First-principles data

| formula | space group | case | expt. | functional | remark | result |
|---|---|---|---|---|---|---|
| CsYP₂Se₆(0001) surface | P312 | - | - | r2SCAN+rVV10 | - | ionization energy 4.2 eV |
| niobium tin telluride (Nb₄SnTe) | P4mm | (001) face | - | r2SCAN+rVV10 | - | surface energy 0.4 J/m2 |
| Pd-Ag-Au compound PdAgAu₂ | P4/mmm | (101) face | - | r²SCAN | - | surface energy 1.2 J/m2 |
| L21 Ni₂ZrAl | - | - | - | r²SCAN | - | net moment 0.0 μB/atom |
| Mg₂ZnSbAs | P3m1 | temperature: 300 | - | r²SCAN | - | lattice thermal conductivity in its best direction at 300 K by the Boltzmann equation in r2SCAN 1.41 W/(m K); mean lattice thermal conductivity with one isotope of each element at 300 K by the Boltzmann equation in r2SCAN 1.33 W/(m K); share of the heat-carrying phonons' scattering that is by four-phonon collisions at 300 K by the Boltzmann equation in r2SCAN 11.2 %; free path beyond which half of the heat is carried at 300 K by the Boltzmann equation in r2SCAN 6.4 nm; lattice thermal conductivity along a at 300 K by the Boltzmann equation in r2SCAN 1.41 W/(m K); lattice thermal conductivity along b at 300 K by the Boltzmann equation in r2SCAN 1.41 W/(m K) |
| Y4Ta19Bi4Sb6O4 | P1 | - | - | r2SCAN, intrinsic part, bands filled at 300 K | - | spin Hall conductivity in r2SCAN -228 ħ/e S/cm; spin Hall conductivity in r2SCAN with the spin along its own flow 310 ħ/e S/cm |
| palladium sulfide (Pd₃S₄) | Fd-3m | - | - | r²SCAN | - | bulk modulus 114 GPa |
| Hg₂Ni₃TeO₈ | P4₃32 | - | - | r2SCAN+U | - | energy of formation -1.0 eV/atom |
| iron platinum oxide (Fe₂Pt₂O₇) | C2/c | - | - | r2SCAN+U | - | net moment 0.0 μB/atom |
| RuAsP₃ | Pc | - | - | r2SCAN+rVV10 | - | density 5.52 g/cm³; energy above competing phases 61 meV/atom; cohesive energy 4.51 eV/atom |
| yttrium indium nitride (YIn₁₁N₁₂) | Pmc2₁ | - | - | HSE | - | least vertical distance from the electrons' band to the next, near its edge, in HSE06, up to 5 eV 0.91 eV |
| monoclinic ZrO2 | P21/c | - | size of the birefringence 0.07 (baddeleyite, greatest minus least index), refractive index 2.2 (baddeleyite, at 589 nm) | an independent-particle absorption spectrum (r2SCAN, shifted to G0W0's gap) | - | calculated height of the onset of absorption above the band gap 0.06 eV; birefringence at 230 nm 0.178; refractive index at 230 nm 2.46 |
| ScNbN2 | I41/amd | - | - | r²SCAN | - | energy of formation -1.7 eV/atom |
| CeThON₂ | P3m1 | - | - | r²SCAN | - | bulk modulus 137 GPa |
| cesium molybdenum fluoride (CsMoF₄) | P2₁/c | - | - | r²SCAN | - | bulk modulus 32 GPa |
| cesium telluride (Cs₂Te₃) | Cmc2₁ | - | - | r²SCAN | - | density 4.58 g/cm³; energy above competing phases -25 meV/atom; cohesive energy 2.56 eV/atom |
| Cd₂Zn₃InGa₄As₅S₅ | Pmm2 | - | - | TASK | - | calculated excess of the least direct gap over the band gap in TASK 0.00 eV |
| Ti₃Po₂O₁₀ | P-1 | - | - | HSE | - | static permittivity 142 |
| anti-Ruddlesden–Popper Ca₄Bi₂O | - | - | - | r2SCAN with the gap of HSE06, with independent particles | - | film's extinction coefficient k at 365 nm 1.75; film's refractive index n at 365 nm 3.51 |
| ErGaO3 | Pnma | - | - | r²SCAN | 4f moments left out | net moment 0.0 μB/atom |
| Ta-Ru compound Ta₄Ru₃ | R-3m | - | - | GGA-PBEsol | - | energy of formation -0.2 eV/atom |
| rock-salt SnSe | Fm-3m | (311) surface | - | r2SCAN+rVV10 | - | surface energy 0.3 J/m2 |
| HfOSe | P2₁3 | - | - | r2SCAN+rVV10 | - | density 9.38 g/cm³; energy above competing phases 46 meV/atom; cohesive energy 6.74 eV/atom |
| La-Rh-Ga compound La₂Rh₃Ga₉ | Cmcm | - | - | r²SCAN | - | energy of formation -0.8 eV/atom |
| Pb₄Bi₃Fe₂Cr₃O₁₆ | C2 | - | - | r2SCAN+U | - | calculated least direct gap 1.59 eV; calculated band gap with spin-orbit coupling 1.39 eV |
| Pt3AuInBi2Te | P3m1 | - | - | r²SCAN | - | density 13.19 g/cm³; energy above competing phases 88 meV/atom; cohesive energy 4.00 eV/atom; states at Fermi level 0.47 per eV per atom |
| sodium silver indium selenide (NaAgIn₂Se₄) | P2/m | (111) face | - | r2SCAN+rVV10 | - | ionization energy 5.3 eV |
| bismuth scandium chloride (BiScCl₆) | P-31c | - | - | r²SCAN | - | calculated band gap 4.1 eV |
| Na₂YScSeS₃ | R3m | - | - | r²SCAN | - | bulk modulus 50 GPa |
| CaCu2Si2 | I4/mmm | spin-orbit: if heavy | - | r²SCAN | - | phonon-limited resistivity at 300 K along the best direction in r2SCAN, with any correction for spin-orbit coupling 6.86 μΩ cm; ratio of the highest to the lowest resistivity by direction in r2SCAN, with any correction for spin-orbit coupling 1.41; phonon-limited resistivity at 77 K by Ziman's formula in r2SCAN, with any correction for spin-orbit coupling 1.03 μΩ cm; rise of the phonon-limited resistivity with temperature at 300 K in r2SCAN, with any correction for spin-orbit coupling 0.393 % per K; Drude lifetime of the electrons at 300 K in r2SCAN, with any correction for spin-orbit coupling 16.2 fs; plasma energy in r2SCAN, with any correction for spin-orbit coupling 5.95 eV |
| Te₈S | C2 | temperature: 300, bands: hse06, carriers: holes, doping: 19 | - | phonons at Γ and the response to a field (r2SCAN+rVV10) | - | static permittivity, as AMSET was given it 36.8; polar phonon's effective energy 14 meV |
| tin tantalum selenide (Sn₂TaSe₂) | Fmm2 | - | - | r2SCAN+rVV10 | - | density 8.02 g/cm³; energy above competing phases 80 meV/atom; cohesive energy 4.58 eV/atom; states at Fermi level 0.41 per eV per atom |